First-principles data

AM05 gives the (100) surface of Sc2HfGe2 (P4/mbm) (14.2 Å film) (remark: doubtful: it includes the strain energy of another functional's geometry) a surface energy of 2.04 J/m².